Simulation summary

crystal & case & theory & remark & density of states within about 0.2 eV of the Fermi level [states/eV per atom] \\
\hline
GeSe8V3 & atomically thin sheet, biaxial strain ε∥ = +2.4% & LDA & doubtful & 0.524 \\